DFT results

* bare Pt(111) versus amorphous HfO2 with 6.7 OH per nm², initial uptake of MoO2Cl2 after the inhibitor acetylacetone (enol) (100 Pa; a full layer wherever it stays), precursor at 10 Pa: transition-state theory on r²SCAN+rVV10 (no better than guessing on published processes) (remark: this method missed its lab check on sticking probabilities; first steps on ideal surfaces, not a film's selectivity; one patch of a glass that a learned potential made; the limits are for a further step that takes 1 s or no time; this approach missed its lab check on selectivity; uptake on HfO2 is rough; uptake on Pt(111) may be too high) lower bound on the uptake rate on Pt(111) relative to that on HfO$_{2}$ at 250 °C, as log10 -1.4, lower bound on the uptake rate on Pt(111) relative to that on HfO$_{2}$ at 400 °C, as log10 -3.8, upper bound for the uptake rate on Pt(111) relative to that on HfO$_{2}$, as log10, at 250 °C 6.7, upper bound for the uptake rate on Pt(111) relative to that on HfO$_{2}$, as log10, at 400 °C 5.6